| formula | space group | case | functional | remark | result |
|---|---|---|---|---|---|
| stack of monoclinic HfO2(001) between TiN(111) electrodes | - | - | DFT-r2SCAN | one small model of the interface | number of Bader electrons gained by the electrode per interface area -5.11 per nm² |
| NH₃ on hydroxylated β-Ga₂O₃(010) carrying 5.8 on-top and 5.8 bridging OH groups per square nanometre | - | molecular adsorption, coverage 0.73 nm⁻² | r2SCAN+rVV10 | not checked against measurements | adsorption energy (negative if bound) -1.20 eV |
| gas-phase silylation Rh(C2H4)2(acac) + Si2H6 → Rh(C2H4)2(SiH3) + SiH3OC(CH3)(CHC(CH3)(O)) | - | acac: acetylacetonate | PW6B95-D3(BJ)//ωB97X-D3(BJ) | not checked against measurements; a far lower saddle may exist | transition-state enthalpy at 298 K (relative to the separated reactants, singlet path, step 2 of 2) 26.2 kJ/mol |
| ordered Hf₀.₅Zr₀.₅O₂ | Pc | platinum substituting for hafnium, ordered alloy, lowest-energy configuration for each charge state | DFT-r2SCAN | not checked against measurements | relaxation volume (charge -1, Fermi level at the valence band top) 1.8 Å³; relaxation volume (charge -1, Fermi level at the conduction band bottom) -0.3 Å³ |
| the reaction CHCHCCHCH* → CHCHC* + C2H2* on Si-terminated PtSi(011) (axes b < a < c) | - | - | harmonic transition-state theory on rev-vdW-DF2 | this method missed its lab check on barriers | log10 of the forward rate constant in s⁻¹ (200 °C) -14.7; log10 of the forward rate constant in s⁻¹ (300 °C) -9.7; log10 of the forward rate constant in s⁻¹ (400 °C) -6.2 |
| gas-phase dissociation AlMe(OAc) → Al(OAc) + CH3 | - | - | CCSD(T)//ωB97X-D3(BJ) | not checked against measurements | bond dissociation energy at 0 K 1.83 eV |
| amorphous Y2O3 on amorphous SiO2 | - | Y atom (bonded to 7 O at 2.25 to 2.64 Å; 2.8 Å into the amorphous Y2O3 from the interface) in a stack | HSE06 ΔSCF | atoms' shifts narrowly missed their lab check; one small model of the interface | core-level Y 3d binding-energy shift (relative to the mean line inside the amorphous Y2O3) 0.01 eV |
| an extra P atom in amorphous Ta2N | - | relaxed from the largest voids, mean over sites | DFT-r2SCAN | a learned potential made the glass | Bader charge of P (at rest) -1.49 e; Bader volume of P (at rest) 18.3 Å³; magnetic moment of P (at rest) 0.0 μB; distance from P to its nearest atom (at rest) 2.47 Å |
| the gas-phase dissociation SeH(NEtMe) → Se(NEtMe) + H | - | - | CCSD(T)//ωB97X-D3(BJ) | not checked against measurements | bond dissociation energy at 0 K 2.76 eV |
| first transition state in the wet etching of SiGe by F⁻(aq), modeled as Ge-Si bond breaking in the Ge(SiH₃)(OH)₂-SiH₃ cluster | - | 1 further explicit water, etchant at 1 mol/L, associative path; at this point: Ge-F forms | ωB97M-V/SMD//B3LYP-D4 | - | Ge-Si Wiberg bond order (bond to the leaving group) 0.94; intrinsic atomic orbital charge on the central Ge 0.88 e; intrinsic atomic orbital charge on the leaving Si 0.40 e; Ge-F Wiberg bond order (forming bond) 0.06 |
| Ge(111), with one Cl on each top Ge atom | - | etch step H(g) → H (on its neighbour Ge), with none of the surface's bonds parted (the first reaction of H• near the Ge-Ge back bond of (*Ge)3GeCl), 1.25 nm² cell | HSE06-D3(BJ)//r2SCAN+rVV10 | this method missed its lab check on barriers; a lower path may exist; another bond may react more easily; semilocal DFT tends to lower or remove radicals' barriers; the saddle may be that of another motion | activation barrier (from the adsorbed state) 0.16 eV; transition-state energy (relative to the separated reactants) 0.14 eV; reverse barrier 0.37 eV; overall barrier (largest rise from any state to a later one) 0.16 eV |
| one Rh adatom on freestanding perfect h-BN monolayer with the in-plane lattice expanded by 4% biaxially | - | at the highest point of the minimum-energy path through the sheet | r2SCAN+rVV10 | - | distance from the sheet's mid-plane 0.10 Å; Bader charge of Rh 0.01 e; Hirshfeld moment of Rh 0.70 μB; net spin moment 1 μB; shortest Rh-B distance 1.88 Å; shortest Rh-N distance 1.94 Å |